crystal  case  method  remark  result
4H-SiC (P63mc) doped with cadmium to 1.3×10²¹ cm⁻³ (2.78% of the silicon sites)  ordered neutral h-site dopants, 4 C neighbors, undoped-host lattice (r2SCAN), site sym. 3m, w/o SOC  LAK on r2SCAN geometries  not checked against measurements; another form is close in energy, and other methods may prefer it; the valence band edge is ill-defined  theoretical centroid of the lowest minority-spin in-gap impurity band above the VBM 0.24 eV; theoretical minimum energy of the lowest spin-minority impurity band in the band gap, measured from the valence band maximum -0.04 eV; theoretical lowest minority-spin in-gap IB top above the VBM 0.44 eV; fractional occupancy of the lowest in-gap impurity band in the minority spin channel 97 %; cadmium share of the lowest minority-spin impurity-derived band in the band gap 20 %; projection of the lowest minority-spin in-gap impurity band onto the atoms adjacent to Cd 40 %
Zn₂SnO₄ (P₄₁₂₂) doped with 3.1×10^21 cm^-3 Ta on Zn sites (12.5% substitution)  neutral impurity under periodic boundary conditions, site surrounded by 6 O, site-symmetry group 1, cell held at the undoped r2SCAN lattice, without spin-orbit coupling  r2SCAN meta-GGA  not checked against measurements; its carriers are neither clearly free nor bound  theoretical centroid of the lowest minority-spin in-gap impurity band above the VBM 0.20 eV; theoretical minimum energy of the lowest spin-minority impurity band in the band gap, measured from the valence band maximum 0.08 eV; theoretical lowest minority-spin in-gap IB top above the VBM 0.33 eV; fractional occupancy of the lowest in-gap impurity band in the minority spin channel 100 %; tantalum share of the lowest minority-spin impurity-derived band in the band gap 1 %; projection of the lowest minority-spin in-gap impurity band onto the atoms adjacent to Ta 9 %
4H-SiC (P63mc) with Tl on 1.56% of the C sites (7.6×10²⁰ cm⁻³)  periodic array of neutral dopants, site beside 4 Si (hexagonal), at the undoped r2SCAN lattice, site symmetry 3m, no spin-orbit coupling  r2SCAN meta-GGA  not checked against measurements; another form is close in energy, and other methods may prefer it  theoretical centroid of the lowest minority-spin in-gap impurity band above the VBM 1.30 eV; theoretical minimum energy of the lowest spin-minority impurity band in the band gap, measured from the valence band maximum 1.25 eV; theoretical lowest minority-spin in-gap IB top above the VBM 1.34 eV; fractional occupancy of the lowest in-gap impurity band in the minority spin channel 100 %; thallium share of the lowest minority-spin impurity-derived band in the band gap 30 %; projection of the lowest minority-spin in-gap impurity band onto the atoms adjacent to Tl 26 %